Simulation summary

According to vdW-DF2, MnFe3PtNi3 (space group Imm2) (-0.5% biaxial strain in the (001) plane) has a mean density of states in a window of roughly ±0.2 eV centred on EF of 1.048 states/eV per atom, a spin polarisation in the vicinity of the Fermi level of -7.38 % and a maximum local spin moment of 2.842 Bohr magnetons.
According to DFT (PBEsol), ordered Hf1.5Ti0.5CSe (space group P-3m1, #164) has a mean density of states in a window of roughly ±0.4 eV centred on EF of 0.216 states/eV per atom.
According to DFT (PBEsol), Sn2Si4C5Ge (space group Pmm2, #25) (at 5 GPa) has a V/N of 12.9 Å³/atom.
Experiment gives Si (diamond, Fd-3m) a smallest direct gap of 3.3 eV (300 K). According to GW (G₀W₀@PBE), lonsdaleite Si has a calculated smallest valence-to-conduction band gap at the same k-point of 1.659 eV.